Crystal & Space group & Case & Functional & Isomer shift against Ru metal (Ru) [mm/s] & Quadrupole coupling (Ru) [mm/s] & Field gradient Vzz (Ru) [×10²¹ V/m²] & Field gradient's asymmetry (Ru) \\
\hline
AlPtRuSc & Pmmm, orthorhombic & Mössbauer signal from 99Ru nuclei & r2SCAN meta-GGA & -0.44 & 0.38 & 4.92 & 0.90 \\